Simulation summary

According to DD-PBE0 on HSE06 geometries, the S_Ge–B_Ge complex in germanium (at the measured lattice, charge 0, spin 1/2, about Cs symmetry, nucleus: Ge with 4 Ge at 2.44 to 2.45 Å, 3.94 Å from the atom with the most spin, mean of 2 alike) (remark: the isotropic part lacks core polarization) has an isotropic ⁷³Ge hyperfine coupling a of -15.9 MHz and an axial ⁷³Ge hyperfine coupling b (A∥ = a + 2b) of -1.12 MHz. At the DD-PBE0 on HSE06 geometries level, a Zn_Ge center in rutile germanium(IV) oxide (charge +1, spin 3/2, about C2h symmetry, nucleus: Ge with 6 O at 1.82 to 1.93 Å, 1.93 Å from the atom with the most spin, mean of 2 alike) (remark: the isotropic part lacks core polarization) shows an isotropic ⁷³Ge hyperfine coupling a of 4.84 MHz and an axial ⁷³Ge hyperfine coupling b (A∥ = a + 2b) of -0.09 MHz. According to r2SCAN on HSE06 geometries, the Hᵢ–Ga_Si complex in zinc blende SiGe (an ordered alloy, charge -1, spin 1/2, about Cs symmetry, nucleus: Ge with 4 Si at 2.39 to 2.40 Å, 5.81 Å from the atom with the most spin) (remark: this charge is never the stable one; probably depends on the cell's size; the isotropic part lacks core polarization) has an isotropic ⁷³Ge hyperfine coupling a of -17.6 MHz and an axial ⁷³Ge hyperfine coupling b (A∥ = a + 2b) of -0.21 MHz.